Calculated properties

Compound & Case & Functional & Remark & Result \\
\hline
a-In-Ga-O (cation ratio In:Ga = 1:2) & Ga atom (bonded to 4 O; 2.46 Å from the defect) at interstitial H (charge +1; as a hydroxyl; nearest metals Ga at 2.4 Å, Ga at 2.5 Å, In at 2.6 Å, In at 2.9 Å and In at 3.1 Å) & DFT (r2SCAN) & such values missed their lab check; a learned potential made the glass & ⁷¹Ga C_Q 8.0 MHz; EFG tensor asymmetry 0.57 \\
a-In-Ga-O (cation ratio In:Ga = 3:1) & Ga atom (bonded to 4 O; 3.19 Å from the defect) at an O vacancy (charge 0; the missing O was bonded to 1 In and 2 Ga; nearest metals Ga at 1.6 Å, Ga at 1.9 Å, In at 2.0 Å, Ga at 3.2 Å and In at 3.2 Å) & LAK on r²SCAN geometries & such values missed their lab check; a learned potential made the glass & ⁷¹Ga C_Q 17.3 MHz \\
non-crystalline InGaZnO$_4$ formed by cooling at 3 kelvin per picosecond & Ga atom (bonded to 5 O; 3.80 Å from the defect) at an O vacancy holding two H (charge 0; as two H on metals; the missing O was bonded to 1 In, 1 Ga and 2 Zn; nearest metals Ga at 1.9 Å, Zn at 2.2 Å, In at 2.4 Å, Zn at 2.5 Å and Ga at 3.5 Å) & LAK on r²SCAN geometries & such values missed their lab check; a learned potential made the glass & ⁷¹Ga C_Q -17.6 MHz \\
a-In-Ga-O (cation ratio In:Ga = 1:5) & Ga atom (bonded to 4 O; to 5 O without the defect; 2.07 Å from the defect) at an O vacancy (charge +2; the missing O was bonded to 3 Ga; nearest metals Ga at 2.0 Å, Ga at 2.1 Å, Ga at 2.5 Å, In at 3.0 Å and Ga at 3.3 Å) & LAK on r²SCAN geometries & such values missed their lab check; a learned potential made the glass & ⁷¹Ga C_Q -22.7 MHz \\
non-crystalline In–Ga–Zn oxide with [In]:[Ga]:[Zn] = 3:2:1 & Ga atom (bonded to 5 O at 1.84 to 2.11 Å), quenched, defect-free, sample ID 1 & HSE06 on r²SCAN geometries & such values missed their lab check; a learned potential made the glass & ⁷¹Ga C_Q 20.9 MHz \\
a-Ga$_2$O$_3$ & Ga atom (bonded to 5 O at 1.87 to 2.09 Å), quenched, defect-free, sample ID 1 & DFT (r2SCAN) & such values missed their lab check; a learned potential made the glass & ⁷¹Ga C_Q -15.3 MHz; EFG tensor asymmetry 0.52 \\
non-crystalline In–Ga–Zn oxide with [In]:[Ga]:[Zn] = 1:3:2 & Ga atom (bonded to 4 O at 1.79 to 1.93 Å), quenched, defect-free, sample ID 3 & r²SCAN with semicore states & such values missed their lab check; a learned potential made the glass & ⁷¹Ga C_Q -24.0 MHz \\
non-crystalline In–Ga–Zn oxide with [In]:[Ga]:[Zn] = 3:1:2 & Ga atom (bonded to 5 O; 3.19 Å from the defect) at interstitial H (charge -1; as H on metal; nearest metals In at 1.7 Å, Ga at 1.9 Å, Zn at 2.9 Å, Ga at 3.0 Å and Ga at 3.2 Å) & HSE06 on r²SCAN geometries & such values missed their lab check; a learned potential made the glass; usually not the lowest form at this charge & ⁷¹Ga C_Q -18.1 MHz \\